First-principles data

When gaseous MnOBr2 (name: dibromooxomanganese) is calculated with B2GP-PLYP-D3(BJ)//ωB97X-D3(BJ) (remark: not checked against measurements), the first VDE of the corresponding monoanion is 4.52 eV.
When gaseous Sn(allyl)Cl3 (name: (allyl)trichlorotin) is calculated with B2GP-PLYP-D3(BJ)//ωB97X-D3(BJ) (remark: not checked against measurements; not a one-electron transition, so may not be a spectrum's first strong band), the anion VDE (anion is a weakly bound complex of fragments) is 4.60 eV.